{"compound": "HfV3Pb2C2", "space_group": "P3m1", "method": "LDA", "computed energy band gap [eV]": 0.00}
{"compound": "KMg4As3", "space_group": "P4/mmm", "method": "optPBE-vdW", "average electron effective mass [mₑ]": 0.40}